- NbTaZrSi₆ (P2): PET-OMAD-S (machine-learned potential) (remark: without LO-TO splitting) ω_max(Γ) 375 1/cm
- NaYBi (I4/mmm): revPBE computed bandgap 0.0 eV
- GeSi₄C₅ (R3m): SCAN (remark: doubtful: it includes the strain energy of another functional's geometry) formation enthalpy 0.6 eV/atom
- ZnHgCdTe₃ (P3m1), +0.8% uniaxial strain along [11-20]: Stillinger-Weber (force field) V/N 32 Å3/atom
- Sn₂LaKTe₆ (P4/mmm): DFT (PBEsol) ρ_calc 5.408 g/cm^3, average nearest-neighbor distance ⟨d_NN⟩ 3.108 Å, length of lattice vector a 5.428 Å, c-axis lattice parameter 12.31 Å, mean bond length between the Te site and its 2 nearest neighbours 3.013 Å
- SnZrSe₄, 2D slab, +2% uniaxial strain in its plane, at right angles to a shortest lattice vector: DFT (PBE) E_vac − E_F 5.8 eV
- Sn₂Hf (P6₂22): DFT (PBE) computed bandgap 0.0 eV
- Al₂B₄N₅As (P3m1): PBE+D3 computed bandgap 0.0 eV
- Ti₄CN₃ (Cmmm), +3.6% uniaxial strain along [001]: GFN1-xTB (tight binding) V/N 9 Å3/atom
- alpha-quartz SiO2 (P3221), -0.75% biaxial strain in the (11-20) plane: PET-MAD-S 1.6 (machine-learned potential) E(ε) − E(0) 0.462 meV atom⁻¹, mean in-plane stress σ_∥ (positive = tensile) -0.769 GPa
- GeSi5N8 (Pm), +2.4% biaxial strain in the (010) plane: DFT-LDA length of lattice vector a 7.823 Å, unit cell dimension b 2.898 Å, c-axis lattice parameter 7.847 Å, ρ_calc 3.497 g/cm^3, average nearest-neighbor distance ⟨d_NN⟩ 1.754 Å, minimum distance from Ge to its nearest neighbors 1.806 Å
- B2 CoFe (Pm3̄m): PW91 magnetization M 2.2 Bohr magnetons per atom [experimental value: saturation moment per atom = 2.35 μB (CsCl type (B2), atomically ordered)]